First-principles data

vapor-phase ligand metathesis of CuI with TiCl₄ giving CuCl and TiCl₃I / ωB97X-D3(BJ) / distance between the Cu and I atoms of the reacting bond in the first reactant: 2.37 angstrom / MBO(Cu–I) for the reacting bond in the first reactant: 1.04 / Hirshfeld atomic charge on copper in reactant 1: 0.36 e / internuclear distance of the reacting Ti–Cl bond in the second reactant: 2.16 angstrom / MBO(Ti–Cl) for the reacting bond in the second reactant: 1.20 / Hirshfeld charge on Ti in the second reactant: 0.42 e